formula; case; theory; remark; result
H-adsorbed β-Si3N4(10-10) (6.0 atoms/nm² added to the pristine surface); 1.32 nm² surface cell; r2SCAN+rVV10; "a rebuilt layer, which a real surface needn't reach; from a provisional projection"; "mean ICOHP in the starting surface of the silicon–nitrogen back bonds that remain intact, surface Si subsequently bonded to 1 added H -9.26 eV; mean ICOHP per intact Si–N back bond in the modified surface, surface Si carrying 1 added H -7.87 eV"
H-covered NbN(100) at a coverage of 2.6 H atoms/nm², starting from the clean surface; 0.78 nm² surface cell; r2SCAN+rVV10; from a provisional projection; "mean ICOHP in the starting surface of the niobium–nitrogen back bonds that remain intact, surface Nb subsequently bonded to 1 added H -3.76 eV; mean ICOHP per intact Nb–N back bond in the modified surface, surface Nb carrying 1 added H -3.30 eV"
S-covered ZrN(100) at a coverage of 4.8 S atoms/nm², starting from the clean surface; 0.84 nm² surface cell; r2SCAN+rVV10; "a rebuilt layer, which a real surface needn't reach; from a provisional projection"; "mean Zr–N back-bond ICOHP on the unmodified surface (bonds that stay intact, surface Zr later lifted and bonded to 3 added S) -3.58 eV; post-modification average ICOHP of the intact back-bonds to N from a raised surface Zr coordinated to 3 added S -3.41 eV"